Simulation summary

We ran r²SCAN+U on AcCoTcO$_{6}$ (space group P312, No. 149) and found that its conduction-band effective mass is 7.30 mₑ.
When KFeCr2O8 (space group P-3) is calculated with r²SCAN+U, the electron density-of-states effective mass is 6.4 mₑ, the conduction-band effective DOS at 300 K is 4.1e+20 per cm³, the E(next same-spin CB) − E(lowest CB) is 0.10 eV, the hole effective mass m$_{h}$* is 5.1 mₑ, the density of states effective mass of holes is 6.4 mₑ and the VB effective density of states at 300 K is 4e+20 per cm³.
When KScS$_{2}$ (space group R-3m, No. 166) is calculated with DFT-r2SCAN, the rigidity modulus is 34.8 GPa, the elastic modulus (E) is 85.8 GPa, the Poisson ratio (ν) is 0.23, the ρ$_{calc}$ is 2.68 g/cm^3, the bulk modulus under hydrostatic loading is 53.6 GPa and the universal elastic anisotropy index is 0.41.
When NiPt6Al2 (space group Fmmm) is calculated with DFT-r2SCAN, the stiffness coefficient c$_{44}$ is 82.5 GPa, the stiffness coefficient c$_{55}$ is 138 GPa and the stiffness coefficient c$_{66}$ is 92.0 GPa.
When Pd$_{3}$Sb$_{2}$S$_{2}$ (space group I2$_{1}$3, No. 199) is calculated with DFT-r2SCAN, the average Bader volume per Pd atom is 17.5 Å^3, the average Bader volume per Sb atom is 23.2 Å^3 and the average Bader volume per S atom is 20.7 Å^3.
When YVO$_{4}$ (space group P4/nbm, No. 125) is calculated with DFT-r2SCAN, the stiffness coefficient c$_{11}$ is 218 GPa, the stiffness coefficient c$_{12}$ is 99.2 GPa, the stiffness coefficient c$_{13}$ is 117 GPa, the stiffness coefficient c$_{33}$ is 290 GPa, the stiffness coefficient c$_{44}$ is 66.1 GPa and the stiffness coefficient c$_{66}$ is 57.4 GPa.
When Ac$_{2}$RhSi$_{3}$ (space group Fmmm, No. 69) is calculated with DFT-r2SCAN, the imaginary part of the interband dielectric function at 3 eV is 16 and the imaginary part of the interband dielectric function at 5 eV is 8.8.
We ran r²SCAN+rVV10 on Cs$_{3}$TlO$_{2}$ (space group Pmmn, No. 59) and found that its occupation n_2p per O atom is 5.2 and its DOS-weighted average of E − E$_{VBM}$ over occupied O 2p states is -1.02 eV.
We ran DFT-r2SCAN on Mn2VAl (space group P4/mmm) and found that its bare plasma frequency ω$_{pl}$ is 3.94 eV, its square root of the mean-square Fermi velocity is 5.65 ×10⁵ m/s, its figure of merit ρ$_{0λ}$ is 19.2 ×10⁻¹⁶ Ω m², its smallest principal plasma frequency is 3.73 eV, its maximum plasma frequency is 4.34 eV and its product of bulk resistivity and mean free path (ρ$_{0λ}$) along the optimal axis is 16.3 ×10⁻¹⁶ Ω m².
We ran r²SCAN shifted to the HSE06 gap on Na$_{3}$Ce$_{2}$SmS$_{6}$ (space group C2/m, No. 12) (remark: 4f levels left out) and found that its optical absorption edge at 1 μm⁻¹ (direct transitions only) is 2.92 eV, its calculated E$_{onset}$ − E$_{g}$ is 0.06 eV, its optical absorption edge at 10 μm⁻¹ (direct transitions only) is 5.37 eV, its direct-transition absorption coefficient α(589 nm) is 0.00 per μm and its ideal solar cell efficiency for a 0.5 μm thick absorber with direct absorption only is 4.9 %.
When Na3Hg2 (space group P42/mnm) is calculated with DFT-r2SCAN, the fraction of daylight transmitted by a 10-nm-thick film is 58 %, the hyperbolic spectral bandwidth Δ(ħω) is 0.00 eV and the average interband ε₂ between 800 and 2500 nm is 36.
When La$_{2}$Pd$_{5}$Si$_{2}$ (space group P4/mmm, No. 123) is calculated with DFT-r2SCAN, the D(E$_{F}$) is 0.45 per eV per atom.